{"compound": "Mn2FeNi", "space_group": "I-4m2", "system": "(100) surface, 7.0 Å film", "method": "HSE06", "net magnetic moment μ [μ_B/atom]": 2.9}
{"compound": "ScHfP2", "space_group": "I41/amd", "system": "(110) surface, 3.7 Å film", "method": "PBEsol", "E_surf [J/m^2]": 1.6}
{"compound": "InHBr", "space_group": "C2/m", "system": "(001) surface, 13.4 Å film", "method": "r2SCAN", "electron affinity [eV]": 2.8}
{"compound": "Ag5In4", "space_group": "P-1", "system": "(010) surface, 9.1 Å film", "method": "r²SCAN+D3(BJ)", "E_surf [J/m^2]": 1.0}
{"compound": "Sc₅CSe₄", "space_group": "No. 87", "system": "Scᵢ⁰, 30 atoms per supercell, pure elements as reference", "method": "r2SCAN", "formation enthalpy [eV]": 3.8}
{"compound": "InCu₂", "space_group": "No. 63", "system": "V_Cu⁰, Cu-rich case, periodic cell with 36 atoms", "method": "PBEsol", "formation enthalpy [eV]": 0.5}
{"compound": "NaSbS₂", "system": "(001) surface slab, roughly 11 Å in thickness, outermost Na sites occupied by Li", "method": "HSEsol", "electron affinity [eV]": 4.4}
{"compound": "Al₅Ni₂Rh₂Ir", "space_group": "No. 123", "system": "(110) face, 8.3-Å-thick slab", "method": "SG4", "remark": "doubtful: it includes the strain energy of another functional's geometry", "E_surf [J/m^2]": 2.0}
{"compound": "Co₃B₂O₆", "space_group": "No. 58", "method": "HSE06", "remark": "not the ground state", "theoretical largest energy gap near the Fermi level [eV]": 3.832, "theoretical energy gap between occupied and unoccupied states [eV]": 3.832, "maximum local spin moment [Bohr magnetons]": 2.716}
{"compound": "Zr2TiSn2Se10", "space_group": "C2/m", "method": "PET-OMAD-S (machine-learned potential)", "remark": "doubtful: it includes the strain energy of another functional's geometry", "E_form [eV atom⁻¹]": -0.9}
{"compound": "CuBSSe", "space_group": "No. 9", "system": "(010) face, 7.2-Å-thick slab", "method": "PBEsol", "electron affinity [eV]": 4.0}
{"compound": "Cu₄ScP₂", "space_group": "No. 166", "system": "(112̄0) face, 3.9-Å-thick slab", "method": "r²SCAN+rVV10", "E_surf [J/m^2]": 1.3}
{"compound": "Cs₃H₂F", "space_group": "No. 139", "system": "(110) face, 6.1-Å-thick slab", "method": "HSE06", "theoretical bandgap energy [eV]": 3.1}
{"compound": "Ti₃GeO₈", "space_group": "No. 3", "system": "V_O⁰ (site 2 of 4), 24 atoms per supercell, pure elements as reference", "method": "HSE06", "formation enthalpy [eV]": 5.1}
{"compound": "GaLiK₂As₂", "space_group": "No. 64", "system": "Zn_Ga, 1 out of 4", "method": "vdW-DF2", "remark": "doubtful: it includes the strain energy of another functional's geometry", "energy of substitution [eV]": 0.4}
{"compound": "NiPt₃Ti₄Ge₄", "space_group": "No. 38", "system": "P_Ge (next to 4 Pt), 1 out of 8", "method": "r²SCAN+SOC", "energy of substitution [eV]": 0.4}
{"compound": "Bi₃Ga₃Sc₁₀", "space_group": "No. 189", "system": "Bi_Ga⁰, 32-atom supercell", "method": "SOGGA", "DOS within ~0.4 eV of EF [states/eV per atom]": 0.816}
{"compound": "Tl₂ScLiF₆", "space_group": "No. 225", "system": "O_F, 1 out of 18", "method": "r2SCAN", "net μ_spin per cell [Bohr magnetons]": 1, "maximum local spin moment [Bohr magnetons]": 0.728}
{"compound": "LaAs₅", "space_group": "No. 11", "system": "V_La⁰, As-rich case, periodic cell with 36 atoms", "method": "LDA", "remark": "doubtful: it includes the strain energy of another functional's geometry", "formation enthalpy [eV]": 2.0}
{"compound": "Mo₂W₃S₇Se₃", "space_group": "No. 8", "system": "two-dimensional crystal, number of layers: 2", "method": "vdW-DF3-opt2", "remark": "doubtful", "ionization potential [eV]": 5.0}
{"compound": "Ti₂SeS₅", "space_group": "No. 6", "method": "rev-vdW-DF2", "volume per atom [A^3/atom]": 19}
{"compound": "CaCu4Zn4", "space_group": "I4/m", "system": "(101) surface, 3.8 Å film", "method": "HSE03", "WF [eV]": 3.9}
{"compound": "TiHf₃Te₈", "space_group": "No. 166", "method": "HSE06+D3(BJ)", "DOS within ~0.4 eV of EF [states/eV per atom]": 0.171}
{"compound": "SnZrS₄", "space_group": "No. 31", "system": "two-dimensional crystal, number of layers: 2", "method": "r²SCAN+rVV10", "directionally averaged hole effective mass (harmonic mean) [mₑ]": 0.362}
{"compound": "HfTi2Cu4Si4", "space_group": "Imm2", "method": "PBEsol", "DOS within ~0.4 eV of EF [states/eV per atom]": 0.510, "Hf₃Cu₄Si₄–Ti₃Cu₄Si₄ mixing energy (Immm endmembers as reference) [meV/atom]": 10.31}
{"compound": "Cu₂Co₂YMg", "space_group": "No. 44", "method": "SevenNet-l3i5 (machine-learned potential)", "remark": "doubtful: the cell and its end members may not have kept one structure", "MgYCu₄–MgYCo₄ mixing energy (F4̄3m endmembers as reference) [meV/atom]": 16.41}
{"compound": "SnAu₄Y", "space_group": "No. 123", "system": "(101) face, 13.5-Å-thick slab", "method": "HSE06", "DOS within ~0.2 eV of EF [states/eV per atom]": 0.320}
{"compound": "SnZr₆Mg", "space_group": "No. 187", "system": "Ta_Zr (site 1 of 2), 1 out of 18", "method": "r2SCAN", "energy of substitution [eV]": 0.7}
{"compound": "ZnCaSr₄", "space_group": "No. 123", "method": "MS-B86bl", "DOS within ~0.4 eV of EF [states/eV per atom]": 1.069}
{"compound": "AlPd₂", "space_group": "No. 62", "system": "Ga_Pd (site 2 of 2), 1 out of 16", "method": "HSE06", "DOS within ~0.4 eV of EF [states/eV per atom]": 0.203}
{"compound": "Zr2CuAs4", "space_group": "P-4m2", "system": "P substituting for As (site 1 of 3), 1 in 16", "method": "PBEsol", "DOS within ~0.4 eV of EF [states/eV per atom]": 0.271}
{"compound": "PbCd3S4", "space_group": "Cm", "system": "Cl substituting for S (next to 3 Cd), 1 in 16", "method": "r2SCAN", "energy of substitution [eV]": 0.4}